{"formula": "Ga-Zn-O in the amorphous phase (Ga:Zn at. ratio 1:5)", "case": "O atom (neighbours Ga at 1.85 Å (which has 4 O), Zn at 1.90 Å (3 O), Zn at 1.98 Å (4 O); 3.45 Å from the defect) at an O vacancy holding one H (charge 0; as H on metal; the missing O was bonded to 4 Zn; nearest metals Zn at 1.9 Å, Zn at 1.9 Å, Zn at 1.9 Å, Zn at 2.7 Å and Zn at 2.9 Å)", "xc": "HSE06 on r2SCAN geometries", "remark": "not checked against measurements; a learned potential made the glass; it may ionize in a larger cell; this form is never the stable one in HSE06", "¹⁷O isotropic hyperfine coupling constant [MHz]": -60.6, "oxygen-17 principal hyperfine parameter A of smallest magnitude [MHz]": -47.8, "principal value of A(¹⁷O) with the second-largest magnitude [MHz]": -48.3, "¹⁷O HFC tensor principal value of greatest magnitude [MHz]": -85.8}
{"formula": "B19 AuCd", "sg": "No. 51", "case": "crystal structure from r2SCAN, cell edges b, a, c in order of increasing length", "xc": "DFT-r2SCAN", "product of bulk resistivity and electron mean free path for current along a, with constant mean free path [×10⁻¹⁶ Ω m²]": 8.88, "(ρ₀λ)_b, constant mean free path [×10⁻¹⁶ Ω m²]": 9.45, "ρ₀λ product along c (constant mean free path approximation) [×10⁻¹⁶ Ω m²]": 9.62, "ρλ product (constant mean free path, from the direction-averaged conductivity) [×10⁻¹⁶ Ω m²]": 9.30}